Computed values

We ran HSE on the (110) surface plane of MgZrPdCu (F-43m, #216) (11.3 Å thick film) (remark: doubtful: it includes the strain energy of another functional's geometry) and found that its specific surface energy is 1.4 J m-2.